We ran r2SCAN + T-matrix and Boltzmann transport on Sb on Ga's site in alpha-Ga2O3 in R-3c (charge +2, no free-carrier scattering, 1e20 defects/cm³, averaged over directions) (remark: this method missed its lab check on dopants that give free carriers; the defect's scattering is probably a little low) and found that its lattice thermal conductivity reduction at 300 K is 6.6 % and its increase in thermal resistivity at 300 K is 4.3 m K/kW.
We ran PBE0-D3(BJ)//ωB97X-D3(BJ) on O atom elimination from MoO(NH2)2 upon gas-phase electron capture to leave the Mo(NH2)2⁻ anion (remark: not checked against measurements; a ground state's spin is unsure) and found that its reaction threshold energy from thermochemistry at 0 K is 5.92 eV.
When a free-standing (110) slab of polar orthorhombic (Pca21) ZrO2 with 8 cation layers (polar axis [001], F-substituted surfaces, 3 O per 37 Å² on each face exchanged for 2 F apiece) is calculated with r2SCAN on r2SCAN+rVV10 geometries (remark: not checked against measurements; it may have no barrier to the lower form; only metastable), the E_surf (mean of both faces, relative to the crystal and free HF and H2O at 0 K) is -1.0 J/m², the E_rel w.r.t. bulk monoclinic P21/c, HF(g) and H2O(g) at 0 K is -231.5 meV per cation, the ΔE per O → 2 F exchange vs. the bare slab (HF in, H2O out, negative if favorable) is -2.029 eV and the unsigned vacuum potential jump ΔV_vac between opposite faces is 0.13 eV.
We ran r2SCAN+rVV10 on SrTiO3 in the perovskite structure with 1 La and 1 Al substituting for Sr and Ti, respectively, per 4 f.u. (lowest-energy configuration found, (110) film under +2% biaxial strain, space group P1, pseudocubic axes with a ≤ b) (remark: not checked against measurements; for one orientation of the dopants) and found that its lattice parameter a is 3.877 Å, its cell parameter along the b axis is 3.879 Å, its length of lattice vector c is 3.943 Å, its cell volume divided by the number of formula units is 59.24 Å^3, its average bond angle at the anions bridging octahedra is 171.4 ° and its maximum lattice angle deviation from 90° is 1.9 °.